We ran r²SCAN+rVV10 on a Zn₂V₂O₇ (110) (C2/m)/Li₂CN₂ (101) (I4/mmm) junction, lattice match 2 and found that its work of interfacial separation is 0.777 J/m², its minimum interfacial distance is 1.88 angstrom and its interfacial dipole energy is 0.977 eV.